| Crystal | Symmetry | System | Theory | Remark | Surface energy per unit area [J/m2] |
|---|---|---|---|---|---|
| Zr2B(11-20) surface | R3m, No. 160 | 4.8 Å film | HSE06 hybrid DFT | doubtful: it includes the strain energy of another functional's geometry | 2.17 |